Within r2SCAN+rVV10, K₃Ag₄Te₄ (#217) is found to have a magnetic moment per atom of 0.0 Bohr magnetons per atom.

The (100) surface of Zr2CuAs (P21/m) was studied in DFT (r2SCAN), where its WF equals 4.1 eV.